Calculated properties

[DFT (r2SCAN)] SrAuAl4 (Cmcm): rms electron velocity at the Fermi level = 8.04 10⁵ m/s, unscreened plasma frequency along a = 5.55 eV, ħω_p,b = 3.43 eV, c-axis plasma energy ħω_p = 5.06 eV
[DFT (r2SCAN)] Sc2SbTe (R-3m): rms electron velocity at the Fermi level = 5.34 10⁵ m/s, unscreened plasma frequency along a = 4.04 eV, ħω_p,b = 4.04 eV, c-axis plasma energy ħω_p = 3.76 eV
[DFT (r2SCAN)] WAl4 (Cm): rms electron velocity at the Fermi level = 3.03 10⁵ m/s, unscreened plasma frequency along a = 2.63 eV, ħω_p,b = 1.32 eV, c-axis plasma energy ħω_p = 2.70 eV
[DFT (r2SCAN)] CuAu4Sn (R3): rms electron velocity at the Fermi level = 9.28 10⁵ m/s, unscreened plasma frequency along a = 6.23 eV, ħω_p,b = 6.23 eV, c-axis plasma energy ħω_p = 5.66 eV
[DFT (r2SCAN)] CsHo2Te3 (P-6m2): rms electron velocity at the Fermi level = 4.61 10⁵ m/s, intermediate-to-minimum plasma frequency ratio = 4.2
[DFT (r2SCAN)] InNb3S6 (P6322): rms electron velocity at the Fermi level = 3.23 10⁵ m/s, unscreened plasma frequency along a = 2.03 eV, ħω_p,b = 2.03 eV, c-axis plasma energy ħω_p = 2.10 eV
[DFT (r2SCAN)] AuZn2 (Pnma): rms electron velocity at the Fermi level = 11.59 10⁵ m/s, unscreened plasma frequency along a = 6.71 eV, ħω_p,b = 8.59 eV, c-axis plasma energy ħω_p = 7.67 eV
[DFT (r2SCAN)] Ti4Ag3 (I4/mmm): rms electron velocity at the Fermi level = 4.63 10⁵ m/s, unscreened plasma frequency along a = 4.03 eV, ħω_p,b = 4.03 eV, c-axis plasma energy ħω_p = 4.15 eV